Calculated properties

When a gain peak (mostly the O-H stretch of OH bonded to Si) in the infrared difference spectrum (after less before, reacting groups only, field normal to the surface, 20 cm-1 line width) of the step O-HfBr3* + H2O → O-HfBr2(OH)* + HBr (earlier: HfBr4 binds at O-H and loses Br as HBr) on OH-terminated α-cristobalite SiO2(101) with 4.9 single Si-OH groups per nm² (1.6 nm² surface cell) is calculated with r2SCAN+rVV10 (remark: not checked against measurements; the product may have lower forms), the infrared intensity gained (per cell, as that of one line of the same height) is 16 km/mol.
We ran r2SCAN+rVV10 on a gain peak (mostly the symmetric N-H stretch of weakly hydrogen-bonded NH2 bonded to two Hf) in the infrared difference spectrum (after less before, reacting groups only, field normal to the surface, 20 cm-1 line width) of the step N-H* + HfCl4 → N-HfCl3* + HCl on aminated monoclinic HfO2(001) bearing 3.8 μ-NH2 and 3.8 μ-OH per nm² (1.1 nm² surface cell) (remark: not checked against measurements; the product may have lower forms) and found that its infrared intensity gained (per cell, as that of one line of the same height) is 21 km/mol.
We ran r2SCAN+rVV10 on a gain peak (mostly the rock of CH3 bonded to N; the higher in wavenumber of 2 such) in the infrared difference spectrum (after less before, reacting groups only, field normal to the surface, 20 cm-1 line width) of the step SiMe3(NMe2) → SiMe3* + NMe2* on adsorbate-free Si(100) with tilted dimers in a p(2×2) arrangement (1.2 nm² surface cell) (remark: not checked against measurements; the product may have lower forms) and found that its infrared intensity gained (per cell, as that of one line of the same height) is 7.9 km/mol.
We ran r2SCAN+rVV10 on a gain peak (mostly the antisymmetric deformation of CH3 bonded to C) in the infrared difference spectrum (after less before, reacting groups only, field normal to the surface, 20 cm-1 line width) of the step ZnEt* → Zn* + Et* (earlier: ZnEt2 dissociates at its bond to Et) on clean Ir(111) (1.0 nm² surface cell) (remark: not checked against measurements; noisy force constants; the product may have lower forms) and found that its infrared intensity gained (per cell, as that of one line of the same height) is 1.6 km/mol.
We ran r2SCAN+rVV10 on a gain peak (mostly the bend of CH bonded to two C and Pt) in the infrared difference spectrum (after less before, reacting groups only, field normal to the surface, 20 cm-1 line width) of the step Pt(MeCp)Me3 → C9H15Pt* + H* (Pt(MeCp)Me3 dissociates at a C-H bond of the ring's methyl) on Ru(0001) with 0.25 ML of O in hcp hollows, (2×2) (1.0 nm² surface cell) (remark: not checked against measurements; the product may have lower forms) and found that its infrared intensity gained (per cell, as that of one line of the same height) is 9.4 km/mol.